Calculated properties

According to r2SCAN, orthorhombic RhAuSn4 (Pbam) has a mean Bader effective charge Q_B of Rh of -0.76 e, a mean Bader effective charge Q_B of Au of -0.90 e and a mean Bader effective charge Q_B of Sn of 0.41 e.
At the r2SCAN+U level, tetragonal Ba2MnNbO6 (I4/mmm) shows a mean Bader effective charge Q_B of Ba of 1.59 e, a mean Bader effective charge Q_B of Mn of 1.84 e, a mean Bader effective charge Q_B of Nb of 2.81 e and a mean Bader effective charge Q_B of O of -1.30 e.
At the r2SCAN level, cubic Sc6Ga2ON (Fm-3m) shows a mean Bader effective charge Q_B of Sc of 1.41 e, a mean Bader effective charge Q_B of Ga of -2.37 e, a mean Bader effective charge Q_B of O of -1.60 e and a mean Bader effective charge Q_B of N of -2.11 e.
According to r2SCAN, MnIn2Cr2S6 (C2/m) has a mean Bader effective charge Q_B of Mn of 1.28 e, a mean Bader effective charge Q_B of In of 1.21 e, a mean Bader effective charge Q_B of Cr of 1.35 e and a mean Bader effective charge Q_B of S of -1.06 e.
According to r2SCAN, monoclinic EuHAsO4 (P2/c) has a mean Bader effective charge Q_B of Eu of 1.69 e, a mean Bader effective charge Q_B of H of 0.63 e, a mean Bader effective charge Q_B of As of 2.78 e and a mean Bader effective charge Q_B of O of -1.28 e.
According to r2SCAN+rVV10, orthorhombic Rb2LiNbTe4 (Fddd) has a mean Bader effective charge Q_B of Rb of 0.82 e, a mean Bader effective charge Q_B of Li of 0.86 e, a mean Bader effective charge Q_B of Nb of 1.32 e and a mean Bader effective charge Q_B of Te of -0.96 e.
According to r2SCAN, orthorhombic SrAu6Bi2 (Immm) has a mean Bader effective charge Q_B of Sr of 1.50 e, a mean Bader effective charge Q_B of Au of -0.46 e and a mean Bader effective charge Q_B of Bi of 0.63 e.
At the r2SCAN+rVV10 level, monoclinic Ce4MnBr5 (C2/m) shows a mean Bader effective charge Q_B of Ce of 1.33 e, a mean Bader effective charge Q_B of Mn of -1.58 e and a mean Bader effective charge Q_B of Br of -0.75 e.
At the r2SCAN level, rhombohedral Li6Pt2Cu (R-3m) shows a mean Bader effective charge Q_B of Li of 0.85 e, a mean Bader effective charge Q_B of Pt of -2.08 e and a mean Bader effective charge Q_B of Cu of -0.92 e.
At the r2SCAN+rVV10 level, monoclinic C18H16N4O (C2/c) shows a mean Bader effective charge Q_B of C of 0.22 e, a mean Bader effective charge Q_B of H of 0.16 e, a mean Bader effective charge Q_B of O of -1.28 e and a mean Bader effective charge Q_B of N of -1.33 e.
At the r2SCAN level, monoclinic Na3ScRh2O6 (C2/m) shows a mean Bader effective charge Q_B of Na of 0.87 e, a mean Bader effective charge Q_B of Sc of 2.06 e, a mean Bader effective charge Q_B of Rh of 1.27 e and a mean Bader effective charge Q_B of O of -1.20 e.
According to r2SCAN, orthorhombic HfNiCu (Cmmm) has a mean Bader effective charge Q_B of Hf of 1.52 e, a mean Bader effective charge Q_B of Ni of -0.83 e and a mean Bader effective charge Q_B of Cu of -0.69 e.
At the r2SCAN level, orthorhombic NaTlCa2O4 (Imma) shows a mean Bader effective charge Q_B of Na of 0.86 e, a mean Bader effective charge Q_B of Tl of 1.42 e, a mean Bader effective charge Q_B of Ca of 1.54 e and a mean Bader effective charge Q_B of O of -1.34 e.
According to r2SCAN, cubic Gd3Ni6Ga2 (Im-3m) has a mean Bader effective charge Q_B of Gd of 1.24 e, a mean Bader effective charge Q_B of Ni of -0.53 e and a mean Bader effective charge Q_B of Ga of -0.28 e.
According to r2SCAN, Sc3NiIn5 (P-62m) has a mean Bader effective charge Q_B of Sc of 1.47 e, a mean Bader effective charge Q_B of Ni of -1.01 e and a mean Bader effective charge Q_B of In of -0.68 e.
At the r2SCAN level, orthorhombic Pt5Cu (Cmmm) shows a mean Bader effective charge Q_B of Pt of -0.10 e and a mean Bader effective charge Q_B of Cu of 0.50 e.